DFT results

We ran r2SCAN on ZrTiSi2 (Pmc21, orthorhombic) and found that its shear modulus is 98 GPa and its Young's modulus is 241 GPa. When TaFeB (P-62m, hexagonal) is calculated with r2SCAN, the shear modulus is 186 GPa and the Young's modulus is 452 GPa. We ran r2SCAN+U on Ni7(TeO3)6Cl2 (R-3, rhombohedral) and found that its shear modulus is 22 GPa and its Young's modulus is 59 GPa. When Rb2ZnH4 (Pnma, orthorhombic) is calculated with r2SCAN, the shear modulus is 11 GPa and the Young's modulus is 28 GPa. When Mn6ZnGaN2 (Fm-3m, cubic) is calculated with r2SCAN, the shear modulus is 73 GPa and the Young's modulus is 183 GPa. We ran r2SCAN+rVV10 on Li4B2O5 (Pca21, orthorhombic) and found that its shear modulus is 14 GPa and its Young's modulus is 37 GPa. We ran r2SCAN on Sc6AsS5 (C2/m, monoclinic) and found that its shear modulus is 58.8 GPa and its Young's modulus is 148 GPa. We ran r2SCAN+rVV10 on Cs2TlAgF6 (Fm-3m, cubic) and found that its shear modulus is 17 GPa and its Young's modulus is 46 GPa. When Ti6InSb (Amm2) is calculated with r2SCAN, the shear modulus is 49 GPa and the Young's modulus is 128 GPa. We ran r2SCAN on Th2NiC (Cmcm, orthorhombic) and found that its shear modulus is 42 GPa and its Young's modulus is 113 GPa. When La2Co2Ag (Cmmm, orthorhombic) is calculated with r2SCAN, the shear modulus is 20 GPa and the Young's modulus is 54 GPa. When Nb3MoRu (I4mm) is calculated with r2SCAN+rVV10, the shear modulus is 88.2 GPa and the Young's modulus is 235 GPa. When Th2CN (R-3m, rhombohedral) is calculated with r2SCAN, the shear modulus is 88 GPa and the Young's modulus is 226 GPa. When Na2BeSe2 (Ibam) is calculated with r2SCAN, the shear modulus is 18 GPa and the Young's modulus is 46 GPa. We ran r2SCAN on antiperovskite Sc3AlC (Pm-3m) and found that its shear modulus is 90 GPa and its Young's modulus is 211 GPa. When ThFe4Co (P-6m2, hexagonal) is calculated with r2SCAN, the shear modulus is 61 GPa and the Young's modulus is 160 GPa. When Y2CuS (Cmcm, orthorhombic) is calculated with r2SCAN, the shear modulus is 39 GPa and the Young's modulus is 101 GPa. We ran r2SCAN+U+rVV10 on Na3MoO4 (Pmn21) and found that its shear modulus is 18 GPa and its Young's modulus is 48 GPa. When lithium pyrosilicate (P-421m, tetragonal) is calculated with r2SCAN, the shear modulus is 61 GPa and the Young's modulus is 148 GPa. We ran r2SCAN+rVV10 on VCo2B4 (Immm) and found that its shear modulus is 215 GPa and its Young's modulus is 526 GPa. We ran r2SCAN on Ba3VO6 (P-1, triclinic) and found that its shear modulus is 19 GPa and its Young's modulus is 50 GPa. We ran r2SCAN on MnPt5 (Cmmm, orthorhombic) and found that its shear modulus is 85 GPa and its Young's modulus is 228 GPa. We ran r2SCAN on BaRh5As3 (Cmcm) and found that its shear modulus is 58 GPa and its Young's modulus is 155 GPa. We ran r2SCAN+U on SrV3O8 (C2/m) and found that its shear modulus is 36 GPa and its Young's modulus is 90 GPa.